Crystal & Space group & Theory & Bulk modulus [GPa] \\
\hline
cobalt(II) titanate & #148 & DFT (r2SCAN) & 197 \\
Ba(OCN)I & #62 & DFT (r2SCAN) & 30 \\